crystal, system, method, remark, result
"bare NiSi(010), in the setting Pnma, whose b is the shortest axis", "Cl atom (bonded to Si and Ni of the surface) of reacted NbCl5 (split into Cl3Nb (on Ni and Si), Cl (on Si) and Cl (on Ni and Si)), coverage 0.89 per nm²", RPBE ΔSCF on r2SCAN+rVV10 geometries, "its lab check passed, but had no case like this; the thin slab distorts; the surface is metastable, as it has a lower form; other products may be lower", "Cl 2p3/2 binding energy (referenced to the Fermi level, calibrated to one measured line) 198.28 eV"
"Si(111), with one OH on each top Si atom", "Cl atom (in Cl3Zr; bonded to Zr; one of 3 alike) of reacted ZrCl4 (split into Cl3Zr (on O) and Cl (with no bond to the surface)), coverage 0.87 per nm²", HSE06 ΔSCF on r2SCAN+rVV10 geometries, "its lab check passed, but had no case like this; an idealized termination; other products may be lower", "Cl 2p3/2 core-level binding energy (CLBE, from the surface's pre-adsorption vacuum level, aligned to one measured peak) 203.15 eV"
chlorinated (0001) surface of α-Al2O3 carrying 5.1 terminal (singly bonded) Cl and 5.1 bridging OH per nm², "surface Cl atom (bonded to Al; accepting an H bond from O; 0.2 Å below the adsorbate-free surface's top heavy atom) beside the adsorbed product of the step O-H* + SiH(NMe2)3 → O-SiH(NMe2)2* + HNMe2, coverage 0.73 per nm²", r2SCAN ΔSCF on r2SCAN+rVV10 geometries, "its lab check passed, but had no case like this; the product may have lower forms", "Cl 2p3/2 core-level binding energy (CLBE, from the surface's pre-adsorption vacuum level, aligned to one measured peak) 205.25 eV"
"fluorinated wurtzite ZnO(10-10) slab, 11.9 F per nm²", "Cl atom (in BCl2; bonded to B; one of 2 alike) of reacted BCl3 (split into BCl2 (on O) and Cl (on Zn)), coverage 0.75 per nm²", r2SCAN ΔSCF on r2SCAN+rVV10 geometries, "its lab check passed, but had no case like this; the surface is metastable, as it has a lower form; other products may be lower", "Cl 2p3/2 core-level binding energy (CLBE, from the surface's pre-adsorption vacuum level, aligned to one measured peak) 206.38 eV"
clean Co(0001) surface, "Cl atom (in ClGa; bonded to Ga) of reacted GaCl3 (split into ClGa (on Co) and 2 × Cl (on Co)), coverage 1.19 per nm²", RPBE ΔSCF on r2SCAN+rVV10 geometries, "its lab check passed, but had no case like this; other products may be lower; a charge-transfer final state, so the main line may lie higher", "Cl 2p3/2 binding energy (referenced to the Fermi level, calibrated to one measured line) 198.49 eV"
clean Pt(111) surface, "Cl atom (bonded to 3 Pt of the surface; one of 2 alike) of reacted Cl2 (split into 2 × Cl (on Pt)), coverage 0.94 per nm²", RPBE ΔSCF on r2SCAN+rVV10 geometries, other products may be lower, "Cl 2p3/2 binding energy (referenced to the Fermi level, calibrated to one measured line) 198.47 eV"
"amorphous Si2N2O with surface densities of 1.7 NH2, 3.4 OH and 3.4 NH per nm²", "Cl atom (bonded to Hf; one of 4 alike) of intact adsorbed HfCl4, coverage 0.85 per nm²", r2SCAN ΔSCF on r2SCAN+rVV10 geometries, "its lab check passed, but had no case like this; one small patch, and a learned potential made the glass; the surface is metastable, as it has a lower form", "Cl 2p3/2 core-level binding energy (CLBE, from the surface's pre-adsorption vacuum level, aligned to one measured peak) 203.63 eV"
clean Rh(111) surface, "Cl atom (in Cl2MoO; bonded to Mo) of reacted MoOCl4 (split into Cl2MoO (on Rh) and 2 × Cl (on Rh)), coverage 1.01 per nm²", PBEsol ΔSCF on r2SCAN+rVV10 geometries, "its lab check passed, but had no case like this; other products may be lower", "Cl 2p3/2 binding energy (referenced to the Fermi level, calibrated to one measured line) 198.26 eV"
a-Ta2O5 functionalized with OH at 4.7 groups/nm², "Cl atom (in Cl4Ta; bonded to Ta; accepting an H bond from O; one of 4 alike) of the adsorbed product of the step O-H* + TaCl5 → O-TaCl4* + HCl, coverage 0.79 per nm²", r2SCAN ΔSCF on r2SCAN+rVV10 geometries, "its lab check passed, but had no case like this; one small patch, and a learned potential made the glass; the surface is metastable, as it has a lower form; the product may have lower forms", "Cl 2p3/2 core-level binding energy (CLBE, from the surface's pre-adsorption vacuum level, aligned to one measured peak) 203.67 eV"
bare W(110), "Cl atom (bonded to 3 W of the surface; one of 3 alike) of reacted WOCl4 (split into ClOW (on W) and 3 × Cl (on W)), coverage 0.88 per nm²", PBEsol ΔSCF on r2SCAN+rVV10 geometries, "its lab check passed, but had no case like this; other products may be lower", "Cl 2p3/2 binding energy (referenced to the Fermi level, calibrated to one measured line) 199.61 eV"
clean Ta(110) surface, "Cl atom (bonded to Hf, and to Ta of the surface; one of 2 alike) of intact adsorbed HfCl4, coverage 0.81 per nm²", PBEsol ΔSCF on r2SCAN+rVV10 geometries, "its lab check passed, but had no case like this; partly dissociated, with a bond stretched by over 18%", "Cl 2p3/2 binding energy (referenced to the Fermi level, calibrated to one measured line) 199.36 eV"
"amino-functionalized (001) facet of monoclinic-phase HfO2, carrying 3.8 NH2 bridges and 3.8 OH bridges per nm²", "Cl atom (bonded to Hf of the surface; accepting an H bond from N) of reacted Cl2 (split into Cl (on Hf) and Cl (on N)), coverage 0.95 per nm²", HSE06 ΔSCF on r2SCAN+rVV10 geometries, "its lab check passed, but had no case like this; the surface is metastable, as it has a lower form; other products may be lower", "Cl 2p3/2 core-level binding energy (CLBE, from the surface's pre-adsorption vacuum level, aligned to one measured peak) 202.16 eV"
"Ru(0001)-p(2×2)-O (θ = 1/4, hcp sites)", "Cl atom (bonded to Ga, and to Ru of the surface) of intact adsorbed GaCl3, coverage 0.99 per nm²", RPBE ΔSCF on r2SCAN+rVV10 geometries, "its lab check passed, but had no case like this; at best metastable, as a reacted form is lower", "Cl 2p3/2 binding energy (referenced to the Fermi level, calibrated to one measured line) 198.81 eV"
bare Mo(110), "Cl atom (in Cl2W; bonded to W, and to 3 Mo of the surface) of reacted WCl6 (split into Cl2W (on Mo) and 4 × Cl (on Mo)), coverage 0.89 per nm²", r2SCAN ΔSCF on r2SCAN+rVV10 geometries, "its lab check passed, but had no case like this; other products may be lower", "Cl 2p3/2 binding energy (referenced to the Fermi level, calibrated to one measured line) 199.84 eV"
(100)-oriented Si0.5Ge0.5 in the 2×1 dimer reconstruction with one chemisorbed Cl at every dimer atom, "surface Cl atom (bonded to Ge, and to Zn of the adsorbate; 0.1 Å above the adsorbate-free surface's top heavy atom) beside reacted ZnEt2 (split into C2H5ClZn (with Cl from the slab, on Cl) and C2H5 (on Ge)), coverage 0.82 per nm²", PBEsol ΔSCF on r2SCAN+rVV10 geometries, "its lab check passed, but had no case like this; one random arrangement of the alloy; other products may be lower", "Cl 2p3/2 core-level binding energy (CLBE, from the surface's pre-adsorption vacuum level, aligned to one measured peak) 204.60 eV"
clean Al(111) surface, "Cl atom (in BCl2; bonded to B) of the adsorbed product of the step BCl3 → BCl2* + Cl*, coverage 0.91 per nm²", r2SCAN ΔSCF on r2SCAN+rVV10 geometries, "its lab check passed, but had no case like this; the product may have lower forms", "Cl 2p3/2 binding energy (referenced to the Fermi level, calibrated to one measured line) 198.90 eV"
α-quartz SiO2(10-10) bearing 7.6 vicinal Si-OH per nm², "Cl atom (bonded to Hf; 2.3 Å above the adsorbate-free surface's top heavy atom; one of 3 alike) of intact adsorbed HfCl4, coverage 0.76 per nm²", r2SCAN ΔSCF on r2SCAN+rVV10 geometries, "its lab check passed, but had no case like this", "Cl 2p3/2 core-level binding energy (CLBE, from the surface's pre-adsorption vacuum level, aligned to one measured peak) 204.96 eV"
bare hexagonal La2O3(0001), "Cl atom (in Cl4Si2; bonded to Si, and to La of the surface; one of 2 alike) of reacted Si2Cl6 (split into Cl4Si2 (on La and O) and 2 × Cl (on La)), coverage 0.83 per nm²", PBEsol ΔSCF on r2SCAN+rVV10 geometries, "its lab check passed, but had no case like this; other products may be lower; a little less sure, as it converged slowly", "Cl 2p3/2 core-level binding energy (CLBE, from the surface's pre-adsorption vacuum level, aligned to one measured peak) 204.19 eV"
clean Ge(100)-p(2×2) surface with asymmetric dimers, "Cl atom (in Cl2Ge; bonded to Ge, and to Ge of the surface; one of 2 alike) of reacted GeCl4 (split into Cl2Ge (on Ge) and 2 × Cl (on Ge)), coverage 0.78 per nm²", PBEsol ΔSCF on r2SCAN+rVV10 geometries, "its lab check passed, but had no case like this; other products may be lower", "Cl 2p3/2 core-level binding energy (CLBE, from the surface's pre-adsorption vacuum level, aligned to one measured peak) 203.74 eV"
clean (001)-oriented C54 TiSi2 surface, "Cl atom (bonded to Ti of the surface; one of 2 alike) of reacted SnCl4 (split into Cl2Sn (on Si and Ti) and 2 × Cl (on Ti)), coverage 0.64 per nm²", r2SCAN ΔSCF on r2SCAN+rVV10 geometries, "its lab check passed, but had no case like this; the thin slab distorts; the surface is metastable, as it has a lower form; other products may be lower", "Cl 2p3/2 binding energy (referenced to the Fermi level, calibrated to one measured line) 197.96 eV"
clean Ti(0001) surface, "Cl atom (in Cl4Mo; bonded to Mo, and to 2 Ti of the surface) of the adsorbed product of the step MoCl5 → MoCl4* + Cl*, coverage 0.84 per nm²", r2SCAN ΔSCF on r2SCAN+rVV10 geometries, "its lab check passed, but had no case like this; the product may have lower forms", "Cl 2p3/2 binding energy (referenced to the Fermi level, calibrated to one measured line) 199.73 eV"
clean monoclinic ZrO2(-111) slab, "Cl atom (bonded to Si; Cl-Si 2.21 Å) of intact adsorbed Si2Cl6, coverage 0.75 per nm²", PBEsol ΔSCF on r2SCAN+rVV10 geometries, "its lab check passed, but had no case like this; at best metastable, as a reacted form is lower", "Cl 2p3/2 core-level binding energy (CLBE, from the surface's pre-adsorption vacuum level, aligned to one measured peak) 203.32 eV"
bare zinc-blende ZnS(110), "Cl atom (bonded to Si, and to Zn of the surface) of intact adsorbed SiMe3Cl, coverage 0.82 per nm²", HSE06 ΔSCF on r2SCAN+rVV10 geometries, "its lab check passed, but had no case like this", "Cl 2p3/2 core-level binding energy (CLBE, from the surface's pre-adsorption vacuum level, aligned to one measured peak) 205.23 eV"
bare bixbyite In2O3(111), "Cl atom (bonded to Hf, and to In of the surface) of intact adsorbed HfCl4, coverage 0.56 per nm²", HSE06 ΔSCF on r2SCAN+rVV10 geometries, "its lab check passed, but had no case like this; partly dissociated, with a bond stretched by over 18%; at best metastable, as a reacted form is lower", "Cl 2p3/2 core-level binding energy (CLBE, from the surface's pre-adsorption vacuum level, aligned to one measured peak) 203.72 eV"